r2SCAN gives Zn2Ge2P3Sb (#5) (-3.6% uniaxial strain along [010]) a volume of 21.5 A^3/atom.
PET-OMAD-S+D3(BJ) (machine-learned potential) predicts that In2GaAl3P6 (#115) (remark: without LO-TO splitting) has a highest Γ-point phonon frequency of 457 1/cm.
PBEsol predicts that NiPtAl2 (Fm-3m) has a ΔEf of -0.83 eV per atom.
PBEsol predicts that LiHfNO (Pmmn) (remark: doubtful: two programs disagree under PBEsol) has a ΔEf of -2.23 eV per atom.